Computed values

compound	symmetry	case	theory	result
rhombohedral IrPd3Ga4	R3	193Ir Mössbauer parameters	DFT (r2SCAN)	chemical isomer shift of Ir relative to iridium metal -0.91 mm/s
monoclinic Ce3Pm2HoN6	C2/m	-	DFT (r2SCAN)	formation energy per atom -1.74 eV per atom
monoclinic Cu7Au3Ga4	C2/m	-	DFT (r2SCAN)	atomic volume 14.0 A^3/atom
tetragonal V2In	I4/mmm	-	DFT (r2SCAN)	total magnetic moment per atom 0.00 μ_B/atom